Computed values

TaSi (Cmcm) | r²SCAN+rVV10+SOC | density of states within about 0.2 eV of the Fermi energy 0.473 states/eV per atom | average electron speed at the Fermi level 5.750 10⁵ m/s
Ta3AlC (Cmcm) | HSE03 | density of states within about 0.2 eV of the Fermi energy 0.284 states/eV per atom
CaNiGeH (P4/nmm) | SCAN | density of states within about 0.2 eV of the Fermi energy 0.325 states/eV per atom
Ta₄MnCo (I422) | SG4 | density of states within about 0.2 eV of the Fermi energy 1.090 states/eV per atom